First-principles data

Within r2SCAN, Sc$_{2}$Rh$_{5}$Ga in #55 is found to have a per-atom electron population of the occupied Ga(4p) states of 2.3 and a band center ε_4p − E$_{F}$ of occupied Ga states of -3.22 eV.

Within r2SCAN, La3Ru2Ga9 in Immm is found to have a per-atom electron population of the occupied Ga(4s) states of 1.0, a band center ε_4s − E$_{F}$ of occupied Ga states of -6.76 eV, a per-atom electron population of the occupied Ga(4p) states of 2.0 and a band center ε_4p − E$_{F}$ of occupied Ga states of -3.20 eV.

Within r²SCAN+rVV10, C12H16F6N2O4V2 in P-1 is found to have a per-atom electron population of the occupied N(2p) states of 2.9, an occupied N 2p band centre relative to the VBM of -7.27 eV, a per-atom electron population of the occupied H(1s) states of 0.5, an occupied H 1s band centre relative to the VBM of -7.43 eV, a per-atom electron population of the occupied V(3d) states of 2.9 and an occupied V 3d band centre relative to the VBM of -3.55 eV.

Within r²SCAN+U, FeCrF$_{5}$ in #2 is found to have a per-atom electron population of the occupied Fe(3d) states of 6.1, an occupied Fe 3d band centre relative to the VBM of -3.16 eV, a per-atom electron population of the occupied Cr(3d) states of 3.8, an occupied Cr 3d band centre relative to the VBM of -3.21 eV, a per-atom electron population of the occupied F(2p) states of 5.7 and an occupied F 2p band centre relative to the VBM of -4.96 eV.

Ba3TiMo2O9 in C2 was studied in r²SCAN+U, where its per-atom electron population of the occupied Ba(5p) states equals 5.9, its occupied Ba 5p band centre relative to the VBM equals -11.87 eV, its per-atom electron population of the occupied Ti(3d) states equals 2.0, its occupied Ti 3d band centre relative to the VBM equals -4.41 eV, its per-atom electron population of the occupied Mo(4d) states equals 3.8 and its occupied Mo 4d band centre relative to the VBM equals -4.05 eV.

Within r2SCAN, Sc4Mo2Si3C3 in C2/c is found to have a per-atom electron population of the occupied C(2p) states of 3.3 and a band center ε_2p − E$_{F}$ of occupied C states of -3.49 eV.

Within r2SCAN, BaBe$_{2}$(BO$_{3}$)$_{2}$ in #70 is found to have a per-atom electron population of the occupied Ba(5p) states of 5.9, an occupied Ba 5p band centre relative to the VBM of -10.19 eV, a per-atom electron population of the occupied B(2p) states of 1.1, an occupied B 2p band centre relative to the VBM of -4.27 eV, a per-atom electron population of the occupied O(2p) states of 5.0 and an occupied O 2p band centre relative to the VBM of -2.61 eV.

TlAuHfTe$_{3}$ in #11 was studied in r²SCAN+rVV10, where its per-atom electron population of the occupied Tl(6s) states equals 1.9, its occupied Tl 6s band centre relative to the VBM equals -5.44 eV, its per-atom electron population of the occupied Tl(6p) states equals 1.1, its per-atom electron population of the occupied Au(5d) states equals 9.7, its occupied Au 5d band centre relative to the VBM equals -4.75 eV and its per-atom electron population of the occupied Hf(5d) states equals 2.9.

KPbPS$_{4}$ in #11 was studied in r²SCAN+rVV10, where its per-atom electron population of the occupied S(3p) states equals 4.7 and its occupied S 3p band centre relative to the VBM equals -2.03 eV.

Na$_{2}$PuZrTe$_{4}$ in #10 was studied in r²SCAN+rVV10, where its per-atom electron population of the occupied Pu(6d) states equals 2.2, its per-atom electron population of the occupied Pu(5f) states equals 5.5, its band center ε_5f − E$_{F}$ of occupied Pu states equals -1.00 eV, its per-atom electron population of the occupied Zr(4d) states equals 2.8, its band center ε_4d − E$_{F}$ of occupied Zr states equals -2.82 eV and its per-atom electron population of the occupied Te(5s) states equals 1.7.

InTi$_{4}$N$_{2}$S in #187 was studied in r2SCAN, where its per-atom electron population of the occupied N(2p) states equals 4.1, its band center ε_2p − E$_{F}$ of occupied N states equals -5.65 eV, its per-atom electron population of the occupied S(3p) states equals 4.6 and its band center ε_3p − E$_{F}$ of occupied S states equals -5.60 eV.

ThIrAl in #189 was studied in r2SCAN, where its per-atom electron population of the occupied Th(6d) states equals 2.8, its band center ε_6d − E$_{F}$ of occupied Th states equals -2.89 eV, its per-atom electron population of the occupied Th(5f) states equals 0.6, its band center ε_5f − E$_{F}$ of occupied Th states equals -2.04 eV, its per-atom electron population of the occupied Ir(5d) states equals 7.9 and its band center ε_5d − E$_{F}$ of occupied Ir states equals -2.99 eV.

Zr2VFe5B2 in P4/mbm was studied in r2SCAN, where its per-atom electron population of the occupied Zr(4d) states equals 3.2, its band center ε_4d − E$_{F}$ of occupied Zr states equals -2.57 eV, its per-atom electron population of the occupied V(3d) states equals 3.8, its band center ε_3d − E$_{F}$ of occupied V states equals -2.07 eV, its per-atom electron population of the occupied Fe(3d) states equals 6.8 and its band center ε_3d − E$_{F}$ of occupied Fe states equals -2.19 eV.

Within r2SCAN, Ti$_{4}$GeSb$_{7}$ in #6 is found to have a per-atom electron population of the occupied Sb(5s) states of 1.7, a band center ε_5s − E$_{F}$ of occupied Sb states of -9.61 eV, a per-atom electron population of the occupied Sb(5p) states of 3.4 and a band center ε_5p − E$_{F}$ of occupied Sb states of -3.43 eV.

Within r2SCAN, Ti$_{2}$BiSe in #14 is found to have a per-atom electron population of the occupied Ti(3d) states of 3.0, a band center ε_3d − E$_{F}$ of occupied Ti states of -1.80 eV, a per-atom electron population of the occupied Bi(6s) states of 1.7, a band center ε_6s − E$_{F}$ of occupied Bi states of -11.24 eV, a per-atom electron population of the occupied Bi(6p) states of 3.7 and a band center ε_6p − E$_{F}$ of occupied Bi states of -2.78 eV.

Bi$_{2}$NiZrO$_{6}$ in #14 was studied in r²SCAN+U, where its per-atom electron population of the occupied Zr(4d) states equals 1.8, its occupied Zr 4d band centre relative to the VBM equals -3.71 eV, its per-atom electron population of the occupied O(2p) states equals 5.0 and its occupied O 2p band centre relative to the VBM equals -2.75 eV.